formula	theory	remark	thermochemical onset at 0 K [eV]
gas-phase dissociative ionization e⁻ + MoO2Cl(NMe2) → MoO2(NMe2) + Cl⁺ + 2 e⁻	B2GP-PLYP-D3(BJ)//ωB97X-D3(BJ)	not checked against measurements	17.39